First-principles data

amorphous InGaZnO4, O atom (neighbours Zn at 1.94 Å (which has 4 O), Zn at 2.04 Å (4 O), In at 2.16 Å (5 O), In at 2.17 Å (6 O); 3.98 Å from the defect) at an O vacancy (charge 0; the missing O was bonded to 1 In, 1 Ga and 1 Zn; nearest metals Zn at 1.6 Å, Ga at 1.9 Å, In at 1.9 Å, Ga at 2.6 Å and Ga at 3.0 Å), 1 eV broadening, energy scale calibrated to ZnO's measured peak | r²SCAN with a full core hole (remark: such values missed their lab check; a learned potential made the glass) | onset energy of the oxygen K-edge NEXAFS spectrum at the 0.25 Mb level 531.69 eV | center of gravity of the O K-edge absorption from 528 to 548 eV 538.75 eV | oxygen K-edge absorption peak energy (1st of 3 peaks) 533.8 eV | O K-edge XAS peak position (peak 2 of 3) 537.6 eV | hν at O K-edge XAS peak 3 of 3 542.2 eV
hydroxylated (101) face of α-cristobalite (SiO$_2$) bearing 4.9 Q³ silanols per nm², etch step (*O)3Si(OCH3) + HF(g) + H2O(g) → (*O)2SiF(OCH3) + *OH + H2O(g) (HF breaking the Si-O back bond, with H2O as the proton's relay), 1.63 nm² surface cell | rev-vdW-DF2//r²SCAN+rVV10 (remark: r2SCAN+rVV10 missed its lab check on barriers; the product is barely a minimum) | reverse activation energy relative to the adsorbed products -0.10 eV